DFT results

Pd$_{3}$PtSi$_{4}$ [Pm] by GGA-PBEsol → formation energy -0.66 eV/atom
Rb$_{2}$TcCl$_{2}$Br$_{4}$ [I4/mmm], (101) slab, 5.8 Å film by r²SCAN → surface energy 0.10 J/m2
WNi3 [I4/mmm], (100) surface, 5.3 Å film by r²SCAN → work function 4.85 eV
Zr$_{2}$VC [P6$_{3}$/mmc] by GGA-PBEsol → density of states within about 0.2 eV of the Fermi level 0.994 states/eV per atom, spin polarisation near the Fermi level 42.67 %, largest spin moment on one atom 1.104 μB
Mg2Si [Fm-3m], Cl substituting for Si, 1 in 16 by HSE06 → theoretical gap between filled and empty levels 0.000 eV
Zr$_{5}$Al$_{2}$Sn [Fmmm], neutral vacant Zr site (14-fold site), 32-atom cell by r²SCAN → density of states within about 0.4 eV of the Fermi level 0.977 states/eV per atom
TaRhCuGa [F$\bar{4}$3m], (110) slab, 10.8 Å film by optB88-vdW → work function 4.92 eV
YCu3Ga2 [P63/mmc] by HSE06 → theoretical band gap 0.00 eV
dibismuth triselenide (Bi$_{2}$Se$_{3}$) [R$\bar{3}$c], (0001) slab, 9.7 Å film by HSEsol → theoretical smallest direct gap 1.415 eV [experiment: bulk Bi2Se3 (tetradymite, R-3m): band gap = 0.27 eV (298 K)]
RuBC [Amm2] by r²SCAN → volume 9.0 Å³/atom
HfFeNiSi$_{2}$ [I$\bar{4}$m2] by SG4 → density of states within about 0.4 eV of the Fermi level 0.604 states/eV per atom
Sc$_{3}$RuPt$_{2}$ [P4/mmm] by r2SCAN+rVV10 → density of states within about 0.4 eV of the Fermi level 0.392 states/eV per atom
RbFeS2 [C2/c], (001) surface, 9.5 Å film by r²SCAN → electron affinity 4.59 eV
BaCoGe [P4/nmm], (101) slab, 14.8 Å film by GGA-PBEsol → surface energy 0.78 J/m2
Sr$_{2}$Mg$_{4}$Sn$_{3}$Ge [C222], Sb substitutional on Sn (4-fold site), 1 in 9 by r²SCAN (remark: doubtful: it includes the strain energy of another functional's geometry) → substitution energy -0.51 eV
Hf$_{3}$AlN [Cmcm], B substitutional on N, 1 in 6 by GAM (remark: doubtful: it includes the strain energy of another functional's geometry) → substitution energy 1.86 eV